Simulation summary

Crystal, Method, Mean linear thermal expansion (100 K) [ppm/K], Mean linear thermal expansion (200 K) [ppm/K], Mean linear thermal expansion (300 K) [ppm/K], Mean linear thermal expansion (400 K) [ppm/K], Mean linear thermal expansion (500 K) [ppm/K], Mean linear thermal expansion (700 K) [ppm/K]
orthorhombic BaSiO3, DFT-r2SCAN, 8.0, 10.7, 11.7, 12.3, 12.6, 13.0